[DFT-r2SCAN] tetragonal Cs2SnCl2I2 [I4/mmm, #139], (1 0 0) face, 13.8 Å thick layer: E_vac − E_CBM = 2.73 eV